DFT results

Co2Ga2Ge (No. 164) by r2SCAN -> volumetric mass density 8.25 g/cm3, E_compound − E_competing phases 16 meV/atom, cohesive energy per atom 3.95 eV atom⁻¹, electronic DOS g(E_F) 0.61 per eV per atom
AcGa3Ni (No. 107) by r2SCAN -> volumetric mass density 8.29 g/cm3, E_compound − E_competing phases 18 meV/atom, cohesive energy per atom 3.94 eV atom⁻¹, electronic DOS g(E_F) 0.47 per eV per atom
Ba3AlSb3 (Cmce) by r2SCAN -> volumetric mass density 4.87 g/cm3, E_compound − E_competing phases -38 meV/atom, cohesive energy per atom 3.62 eV atom⁻¹ [lab value: density = 4.998 g/cm³ (orthorhombic, calculated from the unit cell, X-ray diffraction)]
BaBe(PO4)F (Cc) by r2SCAN -> volumetric mass density 4.34 g/cm3, E_compound − E_competing phases -19 meV/atom, cohesive energy per atom 5.86 eV atom⁻¹ [lab value: BaBe(PO4)F (babefphite, P1): density = 4.31 g/cm³ (measured specific gravity, natural mineral)]
As2BaCaMg (No. 36) by r2SCAN+rVV10 -> volumetric mass density 4.18 g/cm3, E_compound − E_competing phases -34 meV/atom, cohesive energy per atom 3.79 eV atom⁻¹
As3Ca3Ga (No. 62) by r2SCAN -> volumetric mass density 4.02 g/cm3, E_compound − E_competing phases -22 meV/atom, cohesive energy per atom 3.73 eV atom⁻¹ [lab value: density = 4.02 g/cm³ (orthorhombic, calculated from X-ray cell)]
Fe4NbTi5 (No. 123) by r2SCAN -> volumetric mass density 6.75 g/cm3, E_compound − E_competing phases 22 meV/atom, cohesive energy per atom 5.01 eV atom⁻¹, electronic DOS g(E_F) 0.35 per eV per atom
AsTeTh (No. 129) by r2SCAN+rVV10 -> volumetric mass density 8.80 g/cm3, E_compound − E_competing phases 12 meV/atom, cohesive energy per atom 5.34 eV atom⁻¹, electronic DOS g(E_F) 0.21 per eV per atom